| formula | symmetry | system | method | remark | result |
|---|---|---|---|---|---|
| L12 TiPd3 | Pm-3m | uniaxial [001] strain of +1.6%, laterally clamped | vdW-DF-cx | - | ⟨v_F⟩ 2.475 10⁵ m/s; energy relative to the unstrained structure 3.413 meV atom⁻¹; uniaxial stress σ (positive in tension) 4.573 GPa |
| Ti2CuGa | P4/mmm | - | vdW-DF | doubtful | ⟨v_F⟩ 2.500 10⁵ m/s |
| alpha-Ta2C | P-3m1 | -2.4% biaxial strain in the (0001) plane | GGA-PBEsol | doubtful | ⟨v_F⟩ 3.961 10⁵ m/s |
| L12 LuAl3 | Pm-3m | - | revPBE | doubtful | ⟨v_F⟩ 7.950 10⁵ m/s |
| AlCu | P4/mmm | - | r²SCAN | doubtful | ⟨v_F⟩ 8.943 10⁵ m/s |
| hcp elemental silver | P6_3/mmc | - | GGA-PBEsol | doubtful | ⟨v_F⟩ 12.89 10⁵ m/s |
| BeSnS2 | P3m1 | at the lattice parameters of BeZnS2 | GGA-PBEsol | doubtful | ⟨v_F⟩ 4.649 10⁵ m/s |
| CoCu2Al | P4/mmm | - | SCAN | - | ⟨v_F⟩ 3.511 10⁵ m/s |
| AuCu3-type YIn3 | Pm-3m | at 2 GPa | GGA-PBE | doubtful | ⟨v_F⟩ 7.307 10⁵ m/s |
| hcp elemental rubidium | - | - | GGA-PBEsol | doubtful | ⟨v_F⟩ 6.695 10⁵ m/s |
| TaCo2Ag | P4/mmm | - | GGA-PBEsol | - | ⟨v_F⟩ 4.216 10⁵ m/s; polycrystalline shear modulus in the Voigt-Reuss-Hill approximation 108.6 GPa; VRH-averaged elastic modulus E 281.7 GPa; c11 353.1 GPa; c12 139.1 GPa; c13 196.1 GPa |
| L1₁-ordered PtCu | - | - | GGA-PBEsol | - | ⟨v_F⟩ 7.469 10⁵ m/s; Drude ħω_p (rms average over x, y and z) 7.062 eV; intraband plasma energy for polarisation parallel to the basal plane 7.899 eV; bare c-axis plasma frequency ω_p,c 4.985 eV; (ρλ)_avg over directions 8.046 10⁻¹⁶ Ω m²; (ρλ)_ab 6.568 10⁻¹⁶ Ω m² |
| PdAg | P4/mmm | at the lattice parameters of PdZn | GGA-PBEsol | - | ⟨v_F⟩ 4.973 10⁵ m/s; c11 305.6 GPa; c12 265.8 GPa; c13 317.6 GPa; c33 279.3 GPa; c44 178.8 GPa |
| Ni3Si | Pm-3m | +0.8% uniaxial strain along [111] | GGA-PBE | - | ⟨v_F⟩ 1.613 10⁵ m/s; energy relative to the unstrained structure 0.681 meV atom⁻¹; uniaxial stress σ (positive in tension) 2.522 GPa |
| NiCu2Ag | P4/mmm | - | GGA-PBEsol | doubtful | ⟨v_F⟩ 4.889 10⁵ m/s |
| AgIn3 | P-6m2 | - | GGA-PBEsol | doubtful | ⟨v_F⟩ 10.78 10⁵ m/s |
| Au3Cu | Pm-3m | - | GGA-PBE | - | ⟨v_F⟩ 9.018 10⁵ m/s |
| NiMo | Pm-3m | at the lattice parameters of WMo | GGA-PBEsol | doubtful | ⟨v_F⟩ 2.712 10⁵ m/s |
| TaTiMo | P3m1 | - | GGA-PBEsol | doubtful | ⟨v_F⟩ 3.225 10⁵ m/s |
| hcp rhenium | - | ε_biax = -1.2% in the (0001) plane | GGA-PBEsol | doubtful | ⟨v_F⟩ 5.587 10⁵ m/s |
| L12 ScGa3 | - | ε_biax = -0.75% in the (111) plane | r²SCAN | doubtful | ⟨v_F⟩ 6.324 10⁵ m/s |
| TaNbN2 | P4/mmm | - | GGA-PBE | doubtful | ⟨v_F⟩ 8.315 10⁵ m/s |
| AgAu | P3m1 | - | BLYP | doubtful | ⟨v_F⟩ 13.01 10⁵ m/s |
| AuCu3-type YPt3 | - | - | GGA-PBEsol | doubtful | ⟨v_F⟩ 4.033 10⁵ m/s |
| TiTaCu2 | P-6m2 | - | r²SCAN | doubtful | ⟨v_F⟩ 2.630 10⁵ m/s |
| Pt2CuAl | I-4m2 | - | LDA | doubtful | ⟨v_F⟩ 6.776 10⁵ m/s |
| TiCoCu2 | P4mm | - | r²SCAN | - | ⟨v_F⟩ 2.982 10⁵ m/s; Drude ħω_p (rms average over x, y and z) 3.570 eV; intraband plasma energy for polarisation parallel to the basal plane 4.161 eV; bare c-axis plasma frequency ω_p,c 1.901 eV; (ρλ)_avg over directions 15.17 10⁻¹⁶ Ω m²; (ρλ)_ab 11.20 10⁻¹⁶ Ω m² |
| PbSn2 | Fm-3m | at the lattice parameters of PtSn2 | GGA-PBE | - | ⟨v_F⟩ 11.71 10⁵ m/s |
| D022 vanadium trialuminide | - | external pressure of 3 GPa | r²SCAN | - | ⟨v_F⟩ 2.270 10⁵ m/s |
| Ba | Im-3m | at 4.5 GPa | revPBE | - | ⟨v_F⟩ 4.506 10⁵ m/s; Drude ħω_p (rms average over x, y and z) 3.825 eV; (ρλ)_avg over directions 16.57 10⁻¹⁶ Ω m² |
| niccolite (nickel monoarsenide) | - | external pressure of 5 GPa | GGA-PBEsol | doubtful | ⟨v_F⟩ 5.594 10⁵ m/s |
| L12 ScPt3 | Pm-3m | - | WC | doubtful | ⟨v_F⟩ 3.966 10⁵ m/s |